Calculated properties

* amorphous InGaZnO4 of low density (5.53 g/cm³), Ga atom (bonded to 5 O at 1.88 to 2.00 Å), defect-free, quenched sample 4: r2SCAN with semicore states (remark: such values missed their lab check; a learned potential made the glass; the sign means little, as η is near 1) quadrupole coupling C_Q of ⁷¹Ga -6.5 MHz